DFT results

At the hybrid DFT (HSE06) level, the neutral H interstitial in Pt12 W1 (Im-3, No. 204) (cell size N_atoms = 26) shows a N(E) within ~0.4 eV of E_F of 0.700 states/eV per atom. At the HSEsol level, La2Pd3Zn4Al (P-4m2) shows a N(E) within ~0.4 eV of E_F of 0.465 states/eV per atom. According to rev-vdW-DF2, Sb substituting for Pb (site 2 of 2) in Pb3Sn2HgSe6 (P-1) (1 in 9) has a N(E) within ~0.4 eV of E_F of 0.182 states/eV per atom. At the AM05 level, Ge1 Ni5 Si1 (P4/mmm, No. 123) shows a N(E) within ~0.4 eV of E_F of 0.457 states/eV per atom.